First-principles data

## Y2STe2 (space group P-6m2, hexagonal)
DFT-PBEsol results
remark: doubtful: it includes the strain energy of another functional's geometry
ΔH_f: -1.47 eV/atom

## SnSi2Ge3 (space group P3m1, trigonal), uniaxial [0001] strain of +2%
SevenNet-l3i5 (machine-learned potential) results
total energy per atom referenced to zero strain: 2.541 meV per atom
axial stress under uniaxial loading (tensile positive): 1.673 GPa